DFT results

crystal	space group	case	theory	remark	surface energy σ [J m⁻²]
YCuGe (yttrium copper germanide)	P6₃/mmc	(101̄3) facet	r²SCAN	-	1.42
tantalum digermanide (001)	Pnma	-	r²SCAN	-	1.17
HgZn₃O₄ (mercury zinc oxide)	Pmn2₁	(230) facet	r²SCAN	-	0.88
MgZr₈ intermetallic	Cmcm	(331) facet	r²SCAN	-	1.61
Ba₈W₇N₂₄S (111)	P1	-	r²SCAN	-	0.60
ScNbP (scandium niobium phosphide)	Pnma	(101) facet	LDA	-	1.98
Sb₄(TeO₄)(PO₄)₃ (001)	Cm	-	r2SCAN+rVV10	-	0.25
FeCd3In8Sn4As16	I-4m2	(101) surface	r2SCAN+rVV10	-	0.77
Zr₉O₂N₄ (102̄)	C2/m	-	PBEsol	-	1.90
Ca2Mg12Pt7	P-6	(11-20) surface	r²SCAN	-	0.99
Re2FeSn	F-43m	(331) surface	r²SCAN	-	1.34
Al₂VO₅ (aluminum vanadium oxide)	Cmcm	(110) facet	r2SCAN+U+rVV10	-	1.33
Ba3MgSb2O9	P63/mmc	(10-12) surface	r2SCAN+rVV10	-	1.34
CuHg₃Cd₈Te₁₂ (copper mercury cadmium telluride)	P1	(100) facet	r2SCAN+rVV10	-	0.40
Hf₂Ir intermetallic	Pnma	(001) facet	r²SCAN	-	2.02
MgCuZn	Imma	(211) surface	r²SCAN	-	1.32
Pb₁₅CrS₄₈ (lead chromium sulfide)	Cm	(201̄) facet	r2SCAN+rVV10	-	0.18
Y5Si3	P63/mcm	(10-10) surface	r²SCAN	-	1.34
La₃Pd₃Al intermetallic	Cmcm	(170) facet	r²SCAN	-	1.04
Cs₅AsS₄Cl₂ (010)	Amm2	-	r²SCAN	perhaps lowered by a distortion	0.19
AgCdGaTe₃ (silver cadmium gallium telluride)	Cm	(010) facet	r²SCAN	-	0.24
Rh₄Al₁₃ intermetallic	C2/m	(311̄) facet	r²SCAN	perhaps lowered by a distortion	1.39
Sc2InN	P63/mmc	(20-21) surface	PBEsol	-	1.38
Cr₅Al₂C₃ (chromium aluminum carbide)	R3̄m	(011̄5) facet	r²SCAN	-	1.92